formula; space group; case; theory; result
Ag2TeS2Se; Cc; neutral sulfur antisite on the selenium site, 48-site supercell, all Δμ = 0 relative to the elemental phases; PBEsol; formation energy -0.06 eV
SrAu2SnSe3S; P1; -; PBEsol; calculated E_gap 0.63 eV
Sn4Cd2Te3S3; Amm2; -; PBEsol; volume per atom 26.3 A^3/atom
Hf3Ru2Pd; P4/mmm; (101) slab, 12.1 Å thick film; BEEF-vdW; electronic DOS in a window of about ±0.2 eV centered on the Fermi energy 0.705 states/eV per atom